Computed values

* monoclinic Al2Ba3P4 (C2/c): r²SCAN+rVV10 u_rms(P) along a at 298 K 0.102 Å, rms displacement of P along the b axis at 298 K 0.090 Å, square root of the c-axis mean-square displacement (MSD) of P at 298 K 0.112 Å
* MgSiP2 (Pna21): r2SCAN (remark: signs depend on the cell's orientation) r33 Pockels coefficient -1.50 pm/V, r42 Pockels coefficient 1.41 pm/V, r23 Pockels coefficient 1.28 pm/V, r51 Pockels coefficient 1.17 pm/V, r13 Pockels coefficient 1.10 pm/V